crystalline Re<sub>3</sub>Hf electrode on a-Al<sub>2</sub>O<sub>3</sub>, with 7 interfacial O atoms per nm² by DFT-r2SCAN (remark: a learned potential made the glass) → work function of the separated electrode 4.442 eV, work of separation with slabs frozen at the interface geometry 2.792 J/m^2
largely disordered BaCr electrode on a-HfSiO<sub>4</sub>, with 2 interfacial O atoms per nm² by DFT-r2SCAN (remark: a learned potential made the glass) → work function of the separated electrode 2.317 eV, work of separation with slabs frozen at the interface geometry 2.525 J/m^2
Mg<sub>3</sub>Hf electrode on a-HfO<sub>2</sub> by DFT-r2SCAN (remark: a learned potential made the glass) → work function of the separated electrode 3.450 eV
largely disordered BeRe electrode on a-Al<sub>2</sub>O<sub>3</sub>, with 4.5 interfacial O atoms per nm² by DFT-r2SCAN (remark: a learned potential made the glass) → work function of the separated electrode 4.854 eV
largely disordered Cr<sub>3</sub>Ba electrode on a-HfO<sub>2</sub>, with 7 interfacial O atoms per nm² by DFT-r2SCAN (remark: a learned potential made the glass) → work function of the separated electrode 2.617 eV
crystalline WAlN<sub>2</sub> electrode on a-HfSiO<sub>4</sub>, with 4.5 interfacial O atoms per nm² by DFT-r2SCAN (remark: a learned potential made the glass) → work function of the separated electrode 5.425 eV
crystalline Nb<sub>3</sub>Pt electrode on a-HfSiO<sub>4</sub>, with 4.5 interfacial O atoms per nm² by DFT-r2SCAN (remark: a learned potential made the glass) → work function of the separated electrode 4.792 eV, work of separation with slabs frozen at the interface geometry 2.508 J/m^2
Pd3Sn on amorphous HfO2 by DFT-r2SCAN (remark: a learned potential made the glass) → work function of the separated electrode 4.602 eV, work of separation with slabs frozen at the interface geometry 0.848 J/m^2